compound, space group, system, method, remark, result, measured
Rh2GeS5, C2, -, r2SCAN+rVV10, -, ρ_calc 4.73 g/cm^3; formation energy with respect to competing phases 28 meV per atom; atomization energy per atom 4.41 eV per atom, -
Ca3ZnO, Pm-3m, -, DFT (r2SCAN), -, shear modulus 31 GPa; elastic modulus 77 GPa, -
monoclinic Ru2NiCuO6, C2/m, -, r2SCAN+U, -, max. atomic moment 1.56 μB; magnetic polarization J 0.30 T; magnitude of the spin polarisation P at the Fermi energy 100 %; energy advantage of parallel spin alignment over the best alternative arrangement -13 meV per magnetic atom, -
monoclinic NbInZn2N4, Pc, -, DFT (r2SCAN), -, magnetic moment per atom 0.0 μ_B/atom, -
triclinic Co8AsP7O28, P1, -, r2SCAN+U, -, average voltage vs. Li down to 1.5 V 2.81 V; specific capacity Q for Li at potentials ≥ 1.5 V 465 mAh/g; relative volume change upon reaction with lithium down to 1.5 V 32 %; proportion of total capacity available from complete Co reduction 76 %, -
tetragonal Mn3Sb2, P42/mcm, -, DFT (r2SCAN), -, ρ_calc 5.42 g/cm^3; atomization energy per atom 3.10 eV per atom, -
BaIn2BiSb, Pnma, -, G0W0 from HSE06 with spin-orbit coupling, -, "E_inv (G0W0, negative for inverted bands) 0.34 eV; G0W0 class margin 0.34 eV; lasting inversion energy E_inv at the G_0W_0 level 0.34 eV", -
monoclinic ScZn2SbN4, Pm, -, r2SCAN+rVV10, -, magnetic moment per atom 0.0 μ_B/atom, -
Pa2Sn4O9, C2/m, -, DFT (r2SCAN), -, ρ_calc 7.31 g/cm^3; formation energy with respect to competing phases 109 meV per atom; atomization energy per atom 5.86 eV per atom, -
VMnB, Cmcm, -, DFT (r2SCAN), -, max. atomic moment 3.10 μB; magnetic polarization J 0.00 T; magnitude of the spin polarisation P at the Fermi energy 0.00 %; energy advantage of parallel spin alignment over the best alternative arrangement -76 meV per magnetic atom, -
rhombohedral CaCu3GeTc3O12, R-3, -, r2SCAN+U, -, ρ_calc 6.38 g/cm^3, -
monoclinic Al4Cd7CaAs4S8, Cm, -, r2SCAN+rVV10, -, magnetic moment per atom 0.0 μ_B/atom, -
triclinic Nb2Zn2Se5, P1, -, r2SCAN+rVV10, -, ρ_calc 5.94 g/cm^3; formation energy with respect to competing phases 88 meV per atom; atomization energy per atom 4.24 eV per atom; total density of states (TDOS) at EF 0.17 per eV per atom, -
orthorhombic Fe4Mn, Fmmm, -, DFT (r2SCAN), -, magnetic moment per atom 0.0 μ_B/atom, -
orthorhombic CrVZr2As2(011) surface, Pmc21, -, DFT (r2SCAN), -, E_surf 1.8 J m⁻², -
monoclinic ZrGaScZnN4, Pc, -, DFT (r2SCAN), -, magnetic moment per atom 0.0 μ_B/atom, -
FePd2Au, P4/mmm, -, DFT (r2SCAN), -, heat of formation -0.1 eV per atom, -
orthorhombic RhLaO3, Pnma, -, r2SCAN+rVV10, -, ρ_calc 7.75 g/cm^3; formation energy with respect to competing phases -75 meV per atom; atomization energy per atom 6.17 eV per atom, "density = 7.866 g/cm³ (perovskite, from unit-cell volume)"
cubic VLiN, F-43m, -, DFT (r2SCAN), -, shear modulus 98 GPa; elastic modulus 244 GPa, -
rhombohedral SnMgN2(10-14) surface, R-3m, -, DFT (r2SCAN), -, E_surf 1.1 J m⁻², -
keutschite (Cu2AgAsS4), -, (211) surface plane, r2SCAN+rVV10, may be polar, E_surf 0.6 J m⁻², -
tetragonal AlGaCu2S4, I-42m, -, DFT (r2SCAN), -, mean sound velocity (Debye average) 3.44 km/s; maximum sound velocity over all directions 6.35 km/s; min. single-crystal sound speed (all directions) 2.37 km/s; acoustic impedance Z (polycrystal) 23.5 MRayl; Cahill minimum thermal conductivity κ_min at 300 K 0.86 W m⁻¹ K⁻¹, -
trigonal VMg4O5, P-3m1, -, DFT (r2SCAN), -, max. atomic moment 2.09 μB; magnetic polarization J 0.00 T; energy advantage of parallel spin alignment over the best alternative arrangement -407 meV per magnetic atom, -
tetragonal MnV5Nb2SiB4, I4cm, -, DFT (r2SCAN), -, shear modulus 186 GPa; elastic modulus 448 GPa, -